formula, system, theory, remark, result
reaction Cu(hfac)(vtms)* → Cu(hfac)* + vtms* on Cu(111), "hfac: hexafluoroacetylacetonate, vtms: vinyltrimethylsilane, SiC5H12", RPBE//rev-vdW-DF2, "only an estimate, as no saddle converged", "apparent activation barrier, referenced to the gas-phase reactant 2.19 eV"
HCHO* → CH2* + O* on Ir(111) precovered with 2.9 CH2CHCH2/nm², slab area 1.03 × 10⁻¹⁴ cm² per cell, optB88-vdW//rev-vdW-DF2, the same calculation in rev-vdW-DF2 missed its lab check on clean surfaces' barriers; any barrier to entering the layer is left out, "apparent activation barrier, referenced to the gas-phase reactant 0.03 eV"
reaction Ru(tmm)(CO)3* → Ru(CO)3* + tmm* on Al/Ru-terminated RuAl(110), tmm: trimethylenemethane, r²SCAN+rVV10//rev-vdW-DF2, the same calculation in rev-vdW-DF2 missed its lab check; DFT didn't follow the whole path; the slab's lower magnetic state isn't used, "apparent activation barrier, referenced to the gas-phase reactant -3.39 eV"
the reaction Sc(MeCp)3* → Sc(cyclo[C(CH2)CHCHCHCH])(MeCp)2* + H* on Al/Sc-terminated Al3Sc(111) precovered with 2.5 CH3CH(CH2)CH3 per nm², 2.03 nm² cell, r²SCAN+rVV10//rev-vdW-DF2, "the same calculation in rev-vdW-DF2 missed its lab check on clean surfaces' barriers; the surface itself rearranges; the layer rearranges into a higher form than its reference, and a lower one may exist; any barrier to entering the layer is left out", "apparent activation barrier, referenced to the gas-phase reactant -0.16 eV"
acac ligand detachment from Ru(acac)3* to give Ru(acac)2* + acac* on Ru(0001) with Si preadsorbed at 12.6 × 10¹⁴ atoms/cm², "1.59 nm² cell, acac: acetylacetonate", optB88-vdW//rev-vdW-DF2, "the same calculation in rev-vdW-DF2 missed its lab check on clean surfaces' barriers; the layer has a lower arrangement that the search missed; the search may have missed a lower arrangement of the layer; the path may rise further; only an estimate, as no saddle converged", "apparent activation barrier, referenced to the gas-phase reactant -0.57 eV"
reaction AlH3(N(CH3)3)* → AlH2(N(CH3)3)* + H* on Mo(110) precovered with 2.3 (Cp) per nm², slab area 1.75 × 10⁻¹⁴ cm² per cell, optB88-vdW//rev-vdW-DF2, the same calculation in rev-vdW-DF2 missed its lab check on clean surfaces' barriers, "apparent activation barrier, referenced to the gas-phase reactant -3.04 eV"
"SiH3N(CH3)2(ads) → SiH2N(CH3)2(ads) + H(ads) on Si-terminated tetragonal MoSi2(112), CO-precovered at 8.1 nm⁻²", slab area 1.24 × 10⁻¹⁴ cm² per cell, rev-vdW-DF2, "this method missed its lab check on clean surfaces' barriers; the layer has a lower arrangement that the search missed; the surface itself rearranges; counts from the reactant's rearranged layer; the top may be too high, as its layer is in a higher form than the reactant's; may include a further rebuilding of the surface; only an estimate, as no saddle converged", "apparent activation barrier, referenced to the gas-phase reactant 0.67 eV"
elementary step Si2H6_ad → 2 SiH3_ad on Rh(211) with a Cl precoverage of 5.6 × 10¹⁴ atoms/cm², slab area 1.07 × 10⁻¹⁴ cm² per cell, RPBE//rev-vdW-DF2, "the path may rise further; any barrier to entering the layer is left out; only an estimate, as no saddle converged", "apparent activation barrier, referenced to the gas-phase reactant 0.69 eV"
reaction Ni(Me-amd)2* → Ni(CH3NC(CH3)NCH2)(Me-amd)* + H* on Al/Ni-terminated NiAl(110) precovered with 7.3 CH3 per nm², "1.64 nm² cell, Me-amd: N,N'-dimethylacetamidinate", r²SCAN+rVV10//rev-vdW-DF2, "the same calculation in rev-vdW-DF2 missed its lab check on clean surfaces' barriers; the barrier may be far too high, as the path may not begin at the reactant's lowest pose; the surface itself rearranges; the layer rearranges into a higher form than its reference, and a lower one may exist", "apparent activation barrier, referenced to the gas-phase reactant 0.21 eV"
F elimination from adsorbed MoF5 to adsorbed MoF4 on Si-terminated Mo3Si(110) already carrying 14.8 F/nm², slab area 1.35 × 10⁻¹⁴ cm² per cell, RPBE//rev-vdW-DF2, "the layer has a lower arrangement that the search missed; the surface itself rearranges; the layer rearranges into a higher form than its reference, and a lower one may exist; may include a further rebuilding of the surface; only an estimate, as no saddle converged", "apparent activation barrier, referenced to the gas-phase reactant 2.76 eV"
"surface reaction PtCl2(CO)2* → PtCl(CO)2* + Cl* over PtSi(011), Si-terminated, axes b < a < c, with a preadsorbed Si density of 15.8 per nm²", slab area 1.58 × 10⁻¹⁴ cm² per cell, optB88-vdW//rev-vdW-DF2, "the same calculation in rev-vdW-DF2 missed its lab check on clean surfaces' barriers; the barrier may be too high, as the path starts above the reactants' lowest state; the saddle has no imaginary mode on a rigid slab; the search may have missed a lower arrangement of the layer; the saddle is mainly another motion than the bond's breaking", "apparent activation barrier, referenced to the gas-phase reactant -1.33 eV"
the reaction Co(acac)2* → Co(CH3C(O)CHC(CH2)O)(acac)* + H* on Co/Si-terminated CoSi(100) precovered with 6.4 Cl per nm², "1.56 nm² cell, acac: acetylacetonate", RPBE//rev-vdW-DF2, any barrier to entering the layer is left out, "apparent activation barrier, referenced to the gas-phase reactant 2.84 eV"
decomposition of Ti(CH3)Cl3* to TiCl3* + CH3* on C54-structured TiSi2(111) with Si termination and a precoverage of 10.3 Cl/nm², slab area 1.36 × 10⁻¹⁴ cm² per cell, RPBE//rev-vdW-DF2, the layer has a lower arrangement that the search missed; the surface itself rearranges; counts from the reactant's rearranged layer; may include a further rebuilding of the surface, "apparent activation barrier, referenced to the gas-phase reactant 1.52 eV"
"elementary step SiH3Cl* → SiH3* + Cl* on the Ir-precovered (19.1 per nm²) Si-terminated IrSi(011) surface, axes b < a < c", slab area 1.57 × 10⁻¹⁴ cm² per cell, optB88-vdW//rev-vdW-DF2, "the same calculation in rev-vdW-DF2 missed its lab check on clean surfaces' barriers; the path may rise further; only an estimate, as no saddle converged; a reactant or product has no intact minimum; further bonds break past the saddle", "apparent activation barrier, referenced to the gas-phase reactant -0.45 eV"
"SiH2I2* → SiH2I* + I* on Si-terminated RhSi(011) (MnP type, b < a < c) with 10.1 F nm⁻² preadsorbed", slab area 1.58 × 10⁻¹⁴ cm² per cell, rev-vdW-DF2, "this method missed its lab check on clean surfaces' barriers; the layer has a lower arrangement that the search missed; the barrier may be too high, as the path starts above the reactants' lowest state; the surface itself rearranges; counts from the reactant's rearranged layer; the top may be too high, as its layer is in a higher form than the reactant's; may include a further rebuilding of the surface", "apparent activation barrier, referenced to the gas-phase reactant 1.77 eV"
reaction Ni(CH2CHCH2)(Cp)* → Ni(cyclo[CCHCHCHCH])(CH2CHCH2)* + H* on Ni/Si-terminated NiSi(111) precovered with 4.3 I per nm², slab area 1.16 × 10⁻¹⁴ cm² per cell, r²SCAN+rVV10//rev-vdW-DF2, "the same calculation in rev-vdW-DF2 missed its lab check on clean surfaces' barriers; the barrier may be too high, as the path starts above the reactants' lowest state; the layer rearranges into a higher form than its reference, and a lower one may exist; any barrier to entering the layer is left out", "apparent activation barrier, referenced to the gas-phase reactant -0.04 eV"
reaction Al(N(CH3)2)2(CH3)* → Al(N(CH3)2)(CH3)* + N(CH3)2* on Al-terminated Al3Ti(110) precovered with 8.6 C per nm², slab area 1.4 × 10⁻¹⁴ cm² per cell, rev-vdW-DF2, this method missed its lab check on clean surfaces' barriers; the layer has a lower arrangement that the search missed; the surface itself rearranges; counts from the reactant's rearranged layer; may include a further rebuilding of the surface; any barrier to entering the layer is left out, "apparent activation barrier, referenced to the gas-phase reactant -3.87 eV"
splitting of SiH3CH3* into CH3* and SiH3* on the silicon-terminated (10-12) face of TaSi2 already carrying 15.7 adsorbed fluorine atoms per square nanometer, slab area 1.53 × 10⁻¹⁴ cm² per cell, r²SCAN+rVV10//rev-vdW-DF2, "the same calculation in rev-vdW-DF2 missed its lab check on clean surfaces' barriers; the layer has a lower arrangement that the search missed; the barrier may be too high, as the path starts above the reactants' lowest state; the surface itself rearranges; counts from the reactant's rearranged layer; the top may be too high, as its layer is in a higher form than the reactant's; the search may have missed a lower arrangement of the layer; may include a further rebuilding of the surface", "apparent activation barrier, referenced to the gas-phase reactant 1.16 eV"
the reaction C6H6* → cyclo[CCHCHCHCHCH]* + H* on Si-terminated tetragonal WSi2(112) precovered with 14.5 Si per nm², 1.24 nm² cell, rev-vdW-DF2, this method missed its lab check on clean surfaces' barriers; the search may have missed a lower arrangement of the layer, "apparent activation barrier, referenced to the gas-phase reactant 0.12 eV; ΔEa,app (covered − clean), with gas-phase reference states -0.25 eV"
bond scission of adsorbed CH3CH2OH that gives CH2CH2OH* and H* on platinum (111), -, RPBE//rev-vdW-DF2, -, "apparent activation barrier, referenced to the gas-phase reactant 1.15 eV"
CuI* → Cu* + I* step on aluminum-terminated θ-CuAl2(001) carrying an extra 15.7 adsorbed Al per nm², slab area 1.46 × 10⁻¹⁴ cm² per cell, optB88-vdW//rev-vdW-DF2, the same calculation in rev-vdW-DF2 missed its lab check on clean surfaces' barriers; the surface itself rearranges, "apparent activation barrier, referenced to the gas-phase reactant -3.39 eV; ΔEa,app (covered − clean), with gas-phase reference states -0.49 eV"
"SiH3Cl(ads) → SiH3(ads) + Cl(ads) on NbSi2(10-12) (Si termination, Si precoverage 13.7 nm⁻²)", slab area 1.53 × 10⁻¹⁴ cm² per cell, RPBE//rev-vdW-DF2, the layer has a lower arrangement that the search missed, "apparent activation barrier, referenced to the gas-phase reactant 0.85 eV"
reaction SiH2Cl2* → SiH2Cl* + Cl* on Si-terminated CoSi2(111) precovered with 2.7 Me-amd per nm², "1.49 nm² cell, Me-amd: N,N'-dimethylacetamidinate", RPBE//rev-vdW-DF2, "the layer has a lower arrangement that the search missed; the barrier may be too low, as DFT didn't follow the whole path; any barrier to entering the layer is left out", "apparent activation barrier, referenced to the gas-phase reactant 0.82 eV"
SiHCl2–Cl bond-breaking step SiHCl3* → SiHCl2* + Cl* on Ni-terminated δ-Ni2Si(100) (b < a < c) with 13.4 Si nm⁻² preadsorbed, slab area 1.05 × 10⁻¹⁴ cm² per cell, RPBE//rev-vdW-DF2, -, "apparent activation barrier, referenced to the gas-phase reactant 0.94 eV"